Calculated properties

compound & space group & theory & result \\
\hline
InAsS4 & I-4 & PBEsol & elastic constant C33 29.87 GPa; elastic constant C44 16.27 GPa; Poisson's ratio (Hill average) 0.256; longitudinal speed of sound in a polycrystal 2.999 km/s; transverse speed of sound in a polycrystal 1.718 km/s; elastic Debye temperature 194.1 K \\
BaLaPd$_2$P$_2$ & P$\bar{3}$m1, trigonal & PBEsol & elastic constant C33 130.1 GPa; elastic constant C44 34.47 GPa; Drude plasma energy (mean over directions) 3.462 eV; Drude plasma energy (in the basal plane) 4.213 eV; Drude plasma energy (along c) 0.685 eV; resistivity times mean free path, ρλ (mean over directions) 26.50 10⁻¹⁶ Ω m² \\
Mg$_2$CdZnO$_4$ & P4mm, tetragonal & BLYP & elastic constant C33 85.65 GPa; elastic constant C44 56.60 GPa; Poisson's ratio (Hill average) 0.325; longitudinal speed of sound in a polycrystal 5.442 km/s; transverse speed of sound in a polycrystal 2.772 km/s; elastic Debye temperature 409.5 K \\
Ba$_2$Sc$_2$P$_2$C & I4/mmm, tetragonal & PBEsol & elastic constant C33 57.51 GPa; elastic constant C44 16.93 GPa; Poisson's ratio (Hill average) 0.211; longitudinal speed of sound in a polycrystal 4.593 km/s; transverse speed of sound in a polycrystal 2.778 km/s; elastic Debye temperature 321.4 K \\
LaLuV$_2$O$_8$ & I$\bar{4}$m2, tetragonal & HISS & elastic constant C33 327.7 GPa; elastic constant C44 46.06 GPa; Poisson's ratio (Hill average) 0.340; longitudinal speed of sound in a polycrystal 6.016 km/s; transverse speed of sound in a polycrystal 2.965 km/s; elastic Debye temperature 413.0 K \\
ordered Ge$_{0.5}$Si$_{0.5}$C & R3m, rhombohedral & r2SCAN & elastic constant C33 513.8 GPa; elastic constant C44 158.9 GPa; Poisson's ratio (Hill average) 0.163; Vickers hardness (empirical estimate) 27.26 GPa; longitudinal speed of sound in a polycrystal 9.812 km/s; transverse speed of sound in a polycrystal 6.226 km/s \\
TaSiAs & P4/nmm, tetragonal & PBEsol & elastic constant C33 353.6 GPa; elastic constant C44 98.39 GPa; Poisson's ratio (Hill average) 0.239; longitudinal speed of sound in a polycrystal 5.694 km/s; transverse speed of sound in a polycrystal 3.336 km/s; elastic Debye temperature 438.4 K \\
SrZrF6 & P312 & PBEsol & elastic constant C33 47.02 GPa; elastic constant C44 31.28 GPa; Poisson's ratio (Hill average) 0.233; longitudinal speed of sound in a polycrystal 3.272 km/s; transverse speed of sound in a polycrystal 1.930 km/s; elastic Debye temperature 240.9 K \\
SrSiP2 & I-42d & HISS & elastic constant C33 58.95 GPa; elastic constant C44 32.00 GPa; highest zone-centre vibration of the computed cell 519.0 cm⁻¹; Poisson's ratio (Hill average) 0.297; longitudinal speed of sound in a polycrystal 5.628 km/s; transverse speed of sound in a polycrystal 3.024 km/s \\
Pd$_2$Ga$_3$ & P$\bar{3}$m1, trigonal & PBEsol & elastic constant C33 217.6 GPa; elastic constant C44 38.09 GPa; Poisson's ratio (Hill average) 0.340; longitudinal speed of sound in a polycrystal 4.550 km/s; transverse speed of sound in a polycrystal 2.243 km/s; elastic Debye temperature 297.1 K \\
Ti$_3$NbZn$_2$ & P4/mmm, tetragonal & PBEsol & elastic constant C33 147.1 GPa; elastic constant C44 66.92 GPa; Drude plasma energy (mean over directions) 4.224 eV; Drude plasma energy (in the basal plane) 4.779 eV; Drude plasma energy (along c) 2.802 eV; resistivity times mean free path, ρλ (mean over directions) 9.495 10⁻¹⁶ Ω m² \\
CaOsPtSi2 & I-4m2 & HSE06 & elastic constant C33 231.7 GPa; elastic constant C44 85.76 GPa; Poisson's ratio (Hill average) 0.231; longitudinal speed of sound in a polycrystal 5.431 km/s; transverse speed of sound in a polycrystal 3.213 km/s; elastic Debye temperature 413.6 K \\
V$_2$Ir$_3$Al & P4/mmm, tetragonal & PBEsol & elastic constant C33 391.0 GPa; elastic constant C44 170.6 GPa; Drude plasma energy (mean over directions) 5.780 eV; Drude plasma energy (in the basal plane) 6.072 eV; Drude plasma energy (along c) 5.148 eV; resistivity times mean free path, ρλ (mean over directions) 7.798 10⁻¹⁶ Ω m² \\
InAl2 & R-3m & PBEsol & elastic constant C33 71.84 GPa; elastic constant C44 10.48 GPa; Drude plasma energy (mean over directions) 8.124 eV; Drude plasma energy (in the basal plane) 7.217 eV; Drude plasma energy (along c) 9.687 eV; resistivity times mean free path, ρλ (mean over directions) 9.482 10⁻¹⁶ Ω m² \\
SrZn$_2$Pd$_3$ & P6/mmm, hexagonal & HSE06 & elastic constant C33 184.8 GPa; elastic constant C44 42.09 GPa; highest zone-centre vibration of the computed cell 236.5 cm⁻¹; Poisson's ratio (Hill average) 0.290; longitudinal speed of sound in a polycrystal 4.367 km/s; transverse speed of sound in a polycrystal 2.377 km/s \\
Cs2AuI & R-3m & PBEsol & elastic constant C33 12.75 GPa; elastic constant C44 8.24 GPa; Poisson's ratio (Hill average) 0.301; longitudinal speed of sound in a polycrystal 1.806 km/s; transverse speed of sound in a polycrystal 0.963 km/s; elastic Debye temperature 86.65 K \\